At the PBEsol on rescaled r2SCAN geometries level, a freestanding NW (wire axis ∥ [2-1-10], D = 1.21 nm) of Ru (space group P63/mmc) (23 atoms/cell, 300 K, I ∥ wire axis) (remark: not checked against measurements; functionals differ widely on its moments; its moments gain little, and may vanish with more k-points) shows a ballistic conductance (Fermi level shifted by -0.2 eV) of 19.6 G₀, a ballistic conductance (Fermi level shifted by -0.1 eV) of 20.0 G₀, a ballistic conductance (Fermi level shifted by +0.1 eV) of 22.1 G₀ and a ballistic conductance (Fermi level shifted by +0.2 eV) of 23.2 G₀.
According to ωB97X-D3(BJ), the gas-phase ligand exchange Cu(iPr-amd) + AlH(CH3)2 → CuH + Al(iPr-amd)(CH3)2 (iPr-amd: N,N'-diisopropylacetamidinate) has a Cu-N distance (reacting bond in the first reactant) of 2.02 Å, a Cu-N Mayer bond order (reacting bond in the first reactant) of 0.97, a Hirshfeld charge on the Cu in the first reactant of 0.36 e, a Al-H distance (reacting bond in the second reactant) of 1.59 Å, a Al-H Mayer bond order (reacting bond in the second reactant) of 0.94 and a Hirshfeld charge on the Al in the second reactant of 0.55 e.
According to RPBE//r2SCAN+rVV10, the removal of one surface atom as H2O(g) on initially clean wurtzite ZnO(10-10) surface after adsorption of 4.5 HF molecules per nm² (in-plane supercell area: 1.34 nm2) (remark: not checked against measurements; a rebuilt layer, which a real surface needn't reach; an upper bound) has a removal energy (at the easiest site found, with any ligands taken from the surface) of 1.03 eV.
According to HISS, F on O's site in amorphous In-Ga-Zn oxide (In:Ga:Zn = 3:1:1) (at an O site originally bonded to Ga at 1.87 Å, In at 2.18 Å, In at 2.25 Å, In at 2.30 Å) (remark: a learned potential made the glass; not checked against measurements; one site in one model) has a reaction energy of filling the O vacancy (negative if favourable) (from ½F2, charge 0 when empty and +1 when filled, Fermi level at the conduction band minimum) of -4.33 eV and a reaction energy of filling the O vacancy (negative if favourable) (from ½F2, charge +2 when empty and +1 when filled, Fermi level at the conduction band minimum) of -5.37 eV.
According to r2SCAN ΔSCF, a nearest-neighbor C_O–Ga_Al pair in α-Al2O3 (space group R-3c) (charge -2, atom: C with 1 Ga at 1.86 Å and 4 Al at 1.88 to 2.01 Å, part of the defect) (remark: such values missed their lab check; less sure, as charge may have moved towards the hole) has a core-level C 1s binding-energy shift (relative to C on Al's site at charge +1) of -12.32 eV and a final-state (screening) part of the C 1s shift (relative to C on Al's site at charge +1) of -0.71 eV.
At the ωB97M-V/SMD//B3LYP-D4 level, the first intermediate in the aqueous cleavage of the Ta-O bond of TaO(OH)2-OTaO(OH)2 (a cluster model of Ta2O5) by HF with H3O⁺ (3 further explicit waters, etchant at 1 mol/L, its parts already together, a path on which the metal first binds the new group; at this point: with the bond whole and a new group other than water on the metal) shows a Ta-O Wiberg bond order (bond to the leaving group) of 0.81, an intrinsic atomic orbital charge on the central Ta of 2.04 e, an intrinsic atomic orbital charge on the leaving O of -0.79 e and a Ta-F Wiberg bond order (new bond) of 0.65.
According to r2SCAN-D4//PBE0-D3(BJ), the gas-phase reaction BCl2(NC4H8) → BCl2 + NC4H8 (NC4H8: pyrrolidino) (remark: not checked against measurements) has a bond dissociation enthalpy at 298 K of 484.6 kJ/mol.
According to r2SCAN ΔSCF on r2SCAN+rVV10 geometries, an F atom (bonded to C; one of 6 alike) of intact adsorbed hexafluoroacetylacetone (enol) on clean (010) face of orthorhombic NiSi (Pnma, shortest axis b) (0.89 nm⁻² coverage) (remark: not checked against measurements; the thin slab distorts; the surface is metastable, as it has a lower form) has a core-level F 1s binding-energy shift (relative to F bonded to C in gaseous Hhfac, 1.35 Å from its heavy neighbour, after adding the adsorbate-free surface's work function) of -1.90 eV, an initial-state part of the F 1s shift (relative to F bonded to C in gaseous Hhfac, 1.35 Å from its heavy neighbour, after adding the adsorbate-free surface's work function) of -0.18 eV and a final-state (screening) part of the F 1s shift (relative to F bonded to C in gaseous Hhfac, 1.35 Å from its heavy neighbour, after adding the adsorbate-free surface's work function) of -1.72 eV.
According to DFT-PBEsol, H diffusion along the coincidence interface of Rh(111) with Al-terminated α-Al2O3(0001) (3:1 heterointerface supercell, azimuthal angle 30°, misfit strain of -2.2% and -2.2% accommodated in Al2O3) (remark: the same calculation in r2SCAN missed its lab check; an idealized interface; the cell's two interfaces act on each other across the thin layer) has a segregation energy from its most stable site in bulk Rh (negative if bound) of 0.02 eV.
At the PBE0-D3(BJ)//ωB97X-D3(BJ) level, the gas-phase DEA reaction CClI + e⁻ → CCl + I⁻ (remark: not checked against measurements) shows a thermochemical threshold energy at 0 K of -0.96 eV.
According to ωB97M-V//ωB97X-D3(BJ), the gas-phase dissociation MgCl(OtBu) → MgCl + OtBu (remark: not checked against measurements) has a bond dissociation energy at 0 K of 4.15 eV.
According to DD-PBE0 on r2SCAN+rVV10 geometries, TiO2 with a rutile-type crystal structure ((001) film, in-plane lattice fixed 50% of the way from stress-free to that of MoO2, I-4 structure) (remark: not checked against measurements) has a computed band gap of 3.24 eV.